DFT results

Crystal  System  Theory  Remark  Result
gas-phase reaction Mo(O)Me4 → Mo(O)Me3 + Me  -  ωB97M(2)//PBE0-D3(BJ)  -  bond dissociation enthalpy at 298 K 149.1 kJ/mol
amorphous HfO2 on amorphous In3GaZn2O8  mean line of the regular Zn atoms inside the amorphous In3GaZn2O8 in a stack  r2SCAN ΔSCF on HSE06 geometries  one small model of the interface  core-level Zn 2p3/2 binding energy (from the valence band maximum of amorphous In3GaZn2O8, calibrated to one measured line) 1019.82 eV
gas-phase dissociation CoMe(CO) → CoMe + CO  -  B2GP-PLYP-D3(BJ)//ωB97X-D3(BJ)  not checked against measurements; spin-contaminated; an electronic state is unsure  bond dissociation energy at 0 K 2.26 eV
gaseous c-C4F6⁺  doublet, cation of: hexafluorocyclobutene  ωB97X-D3(BJ)  -  zero-point energy 1.109 eV
a-Al₂O₃ slab with 7.2 surface OH per nm²  reaction [C4H9O3P]H* + Mo(NtBu)2(NMe2)2 → [C4H9O3P]Mo(NtBu)2(NMe2)* + HNMe2 (Mo(NtBu)2(NMe2)2 = bis(tert-butylimido)bis(dimethylamido)molybdenum) at a full inhibitor layer of butylphosphonic acid (bound by BuPO3H2 + OH* → PC4H10O3* + H2O; 5.4 per nm²), less one molecule per cell,, in-plane cell area 1.11 nm², pressure of the gas 10 Pa  transition-state theory on rev-vdW-DF2//r2SCAN+rVV10  not checked against measurements; a chelated product may be lower; an upper limit; crowded by its periodic images; one patch of a glass that a learned potential made; the reference layer relaxed to a lower form; the slab has a lower form; with estimated vibrations  log10 of the net rate per site in s⁻¹, ignoring competing reactions (150 °C) 4.2; log10 of the net rate per site in s⁻¹, ignoring competing reactions (250 °C) 4.1; log10 of the net rate per site in s⁻¹, ignoring competing reactions (350 °C) 4.0
reaction Si(CH3)3(N(C(CH3)(NCH3))(CH3))* → Me-amd* + Si(CH3)3* on Cu(111)  Me-amd: N,N'-dimethylacetamidinate  optB88-vdW//rev-vdW-DF2  not checked against measurements  reaction energy (each species adsorbed separately) 0.09 eV
single Ag atom on Se-deficient freestanding monolayer GaSe, one Se atom removed from the top surface  adsorbed state reached from the upper face, periodic substrate layer of 63 atoms  r2SCAN+rVV10  -  highest filled level relative to the vacuum (on the atom's side) -4.39 eV; lowest empty level relative to the vacuum (on the atom's side) -3.86 eV
rutile-type TiO₂ with 1 N and 1 F substituted on the O sublattice per 16-formula-unit cell  lowest arrangement found, stress-free, space group Fmm2, the ideal rutile cell's axes a ≤ b  LDA  the same calculation in r2SCAN+rVV10 missed its lab check; functionals disagree on how polar it is; the cell is polar, so this may be a frozen ferroelectric's response; undoped rutile TiO2 comes out much too soft  soft-mode frequency along a 56 cm-1; soft-mode frequency along b 56 cm-1; soft-mode frequency along c 70 cm-1; soft-mode share of the ionic permittivity along a 0.45; soft-mode share of the ionic permittivity along b 0.45; soft-mode share of the ionic permittivity along c 0.37